{"formula": "single oxygen vacancy with 2 extra H near the amorphous SiO₂/amorphous InGaZnO₄ heterointerface (model 2)", "case": "at a depth of 1.2 Å in amorphous InGaZnO₄ from interface 1", "xc": "r²SCAN", "remark": "one site in one model; the defect moves or rebonds away from this site; an unsure charge correction; a lower structure may be missing; the passivant doesn't stay bonded at the defect; not checked against measurements", "binding energy against dissociation into 2 free H atoms (positive = bound), at E_F = E_V of amorphous InGaZnO₄ [eV]": 8.42, "total energy gain from adding 2 free H atoms, with the Fermi level in the middle of the gap of amorphous InGaZnO₄ [eV]": 6.91, "energy required to remove 2 H as free atoms, with E_F at the CBM of amorphous InGaZnO₄ [eV]": 5.40}
{"formula": "AlH(CH₃)* → AlH* + CH₃* on Al-terminated NiAl(100)", "xc": "harmonic transition-state theory on RPBE//rev-vdW-DF2", "log10 of the forward rate constant in s⁻¹ at 200 °C": 3.0, "log10 of the forward rate constant in s⁻¹ at 300 °C": 4.6, "log10 of the forward rate constant in s⁻¹ at 400 °C": 5.7, "log10 of the backward rate constant in site⁻¹ s⁻¹ at 300 °C and unit coverages": 2.9}
{"formula": "amorphous InGaZnO₄ capped with amorphous Al₂O₃", "case": "O atom (bonded to 1 Ga at 1.97 Å, 1 Zn at 2.09 Å and 2 In at 2.11 to 2.45 Å; 1.2 Å from the defect's centre; 6.8 Å into the amorphous InGaZnO4 from the other interface) at an O vacancy (charge +2; 6.4 Å into the amorphous InGaZnO4 from the interface) in a stack", "xc": "HSE", "remark": "one small model of the interface; includes a wider rearrangement of the stack; atoms move off their sites; the defect has rebonded away from its first site", "ground-state IAO charge of O [e]": -0.90}
{"formula": "Si dangling bond (backed by one Ge, one O and one Si) with added Cl near the interface of SiO2 on Si0.5Ge0.5(001) strained to Si", "case": "at a depth of 0.7 Å in the Si₀.₅Ge₀.₅ from interface 2", "xc": "HISS", "remark": "one site in one model; the site was built around H, so may be tight; a lower structure may be missing; not checked against measurements", "energy of reaction for passivation, with the atomic chemical potential fixed by Cl₂ molecules and E_F at the centre of the Si₀.₅Ge₀.₅ band gap (negative if energy is released) [eV]": -1.44, "ΔE_r of passivation by HCl releasing 1/2 H₂ (ΔE_r < 0 exothermic), E_F = midgap of Si₀.₅Ge₀.₅ [eV]": -0.42}
{"formula": "hydroxyl-terminated α-Al₂O₃(0001) at a bridging OH coverage of 15.3 nm⁻²", "case": "O atom (in C4H10AlO4; bonded to O and C) of the adsorbed product of the step O-AlMe(OiPr)* + O3 → O-AlMe(OCMe2-OOOH)* (earlier: AlMe2(OiPr) monomer binds at O-H and loses Me as CH4), surface coverage 0.73 nm⁻²", "xc": "r2SCAN ΔSCF on r2SCAN+rVV10 geometries", "remark": "not checked against measurements; the product may have lower forms", "initial-state component of the O 1s binding-energy shift with respect to O bonded to one other O in the free O₃ molecule [eV]": -2.49}
{"formula": "H₃O⁺-assisted Ge–O cleavage by aqueous HF in GeF₃-OSiH₃ (a cluster model of oxidized SiGe)", "case": "microsolvated by 3 additional H2O, c(preassociated etchant) = 1 mol/L, associative path", "xc": "PBE0-D3(BJ)/SMD//B3LYP-D4", "remark": "this method missed its lab check; the change with temperature is unreliable; the vibrations don't confirm a saddle", "lg(k/s⁻¹) per bond from Eyring theory at 80 °C and c(preassociated etchant) = 1 mol/L": 6.2}
{"formula": "a-In-Zn-O (cation ratio In:Zn = 2:1)", "case": "In atom (bonded to 4 O; 3.01 Å from the defect) at an O vacancy holding one H (charge +1; as H on metal; the missing O was bonded to 2 In and 2 Zn; nearest metals Zn at 2.2 Å, Zn at 2.3 Å, In at 2.3 Å, In at 2.6 Å and In at 3.0 Å)", "xc": "LAK on r2SCAN geometries", "remark": "such values missed their lab check, which had only other elements; a learned potential made the glass", "QCC C_Q for In-115 [MHz]": -208}
{"formula": "aqueous conversion of [MnBr(H2O)5]⁺ (octahedral, sextet) to [MnBr(H2O)4]⁺ (trigonal bipyramidal, sextet)", "case": "reaction balanced with liquid water", "xc": "r2SCAN-D4/SMD//B3LYP-D4 with no outer waters", "remark": "not checked against measurements", "standard-state Gibbs free energy change (25 °C) [kJ mol⁻¹]": 12.0}